wurtzite ZnSe (space group P63mc), (11-20) surface, 10.1 Å film by PET-OMat-S (machine-learned potential) -> surface energy σ 0.26 J/m2 [experimental value: ZnSe (F-43m): surface energy = 0.6 J/m² ((110) face, fracture energy, fracture experiments)]
ordered Hf0.6Zr0.4S2 (space group P-3m1), neutral vacant sulfur site (Vac_S) (site 2 of 5), 45-atom simulation cell by PBE+D3(BJ) -> average outward breathing displacement of the defect's nearest neighbours 0.314 Å, maximum host-atom displacement 0.331 Å
ordered Si0.75Ge0.25O2 (space group P1), neutral vacant oxygen site (Vac_O) (site 2 of 8), 24-atom supercell, referenced to the pure elements by r²SCAN (remark: doubtful) -> formation energy 4.50 eV
NiRu (space group R-3m), (10-10) facet, 4.5 Å slab by PBE -> surface energy σ 2.49 J/m2
CoMnAs (space group P4/nmm), (100) facet, 9.0 Å slab by PBEsol -> average nearest-neighbor distance ⟨dNN⟩ 2.357 Å, film thickness measured between the outermost atomic centers 7.470 Å, shortest interatomic distance 2.302 Å
MgZnSi2P3N (space group P1) by r²SCAN (remark: doubtful: it includes the strain energy of another functional's geometry) -> enthalpy of formation -0.54 eV atom⁻¹
Fe3Ge2 (space group P-6m2) by PBEsol -> net magnetization 1.06 Bohr magnetons per atom [experimental value: Fe1.5Ge (alloy, Ni2In type, P63/mmc): saturation moment per atom = 0.84 μB]
LaY3Al4O12 (space group Im-3m) by MACE-MPA-0+D3(BJ) (machine-learned potential) (remark: doubtful: the cell and its end members may not have kept one structure) -> E_mix (ref. LaAlO3 and YAlO3, both Pm-3m) 2.771 meV per atom